DFT results

Crystal	Space group	Method	Result
Y<sub>3</sub>NiPd<sub>2</sub>Al<sub>3</sub>	P-6	DFT (PBE)	volumetric mass density 5.846 g cm⁻³; mean NN distance 2.743 Å; cell length a 7.261 Å; c 3.852 Å; mean separation ⟨d⟩ between palladium and its 9 closest neighbors 2.834 Å; mean separation ⟨d⟩ between nickel and its 9 closest neighbors 2.834 Å
ScGaO3	R3c	DFT (PBEsol)	volumetric mass density 5.087 g cm⁻³; mean NN distance 1.960 Å; cell length a 5.172 Å; c 13.75 Å; mean separation ⟨d⟩ between scandium and its 6 closest neighbors 2.114 Å; mean separation ⟨d⟩ between gallium and its 6 closest neighbors 2.022 Å
ordered CsGeICl<sub>0.5</sub>Br<sub>1.5</sub>	P1	DFT-LDA	volumetric mass density 4.687 g cm⁻³; mean NN distance 2.847 Å; cell length a 5.310 Å; b-axis lattice constant 5.612 Å; c 11.18 Å; average Cl nearest-neighbor distance 2.352 Å
ZrWMo<sub>2</sub>Se<sub>2</sub>Te<sub>6</sub>	Pm	rev-vdW-DF2	volumetric mass density 7.634 g cm⁻³; mean NN distance 2.673 Å; cell length a 6.163 Å; b-axis lattice constant 3.519 Å; c 13.95 Å; conventional-cell β 90.03 °